Simulation summary

K2MgPb (space group Cmcm)
functional: r2SCAN
computed least direct gap: 0.33 eV